Simulation summary

post-reaction complex for the gas-phase ligand metathesis HfF₄ + TiCl₄ → HfClF₃ + TiCl₃F, singlet state
functional: ωB97X-D3(BJ)
scissile Hf–F bond distance: 2.20 Å
bond order (Mayer) of the Hf–F bond broken on going from reactants to products: 0.31
scissile Ti–Cl bond distance: 4.52 Å
bond order (Mayer) of the Ti–Cl bond broken on going from reactants to products: 0.00
d(Hf–Cl) for the bond formed by the reaction: 2.33 Å
MBO of the Hf–Cl bond that forms in the reaction: 1.12

intermediate complex in the gas-phase insertion reaction of HfF₄ with SiH₂ forming Hf(SiH₂F)F₃, singlet, both breaking and forming bonds present
functional: ωB97X-D3(BJ)
scissile Hf–F bond distance: 2.17 Å
bond order (Mayer) of the Hf–F bond broken on going from reactants to products: 0.38
d(Hf–Si) for the bond formed by the reaction: 2.78 Å
MBO of the Hf–Si bond that forms in the reaction: 0.37
d(Si–F) for the bond formed by the reaction: 1.80 Å
MBO of the Si–F bond that forms in the reaction: 0.65

abstraction reaction HfF₄ + H → HfF₃ + HF in the gas phase
functional: ωB97X-D3(BJ)
internuclear separation of the reacting Hf–F bond in the first reactant: 1.90 Å
first-reactant Mayer bond order for the Hf–F bond that undergoes reaction: 0.98
Hirshfeld atomic charge on hafnium in reactant 1: 1.07 e